According to DFT-PBE, hcp Y in #194 (remark: doubtful) has a mean magnitude of the group velocity on the Fermi surface of 2.619 10⁵ m/s. According to DFT-PBEsol, B2 IrAl in #221 (pressurized to 2 GPa) has a mean magnitude of the group velocity on the Fermi surface of 3.994 10⁵ m/s, an unscreened plasma energy averaged over polarisation directions of 4.358 eV and a ⟨ρλ⟩ (orientational average) of 23.35 10⁻¹⁶ Ω m². At the DFT-PBE level, VTaB2 in #187 (at the lattice parameters of VTaC2) shows a mean magnitude of the group velocity on the Fermi surface of 4.398 10⁵ m/s. At the PBE+D3(BJ) level, LaIn3 in #221 (+1.5% axial strain in the [110] direction) (remark: doubtful) shows a mean magnitude of the group velocity on the Fermi surface of 5.779 10⁵ m/s.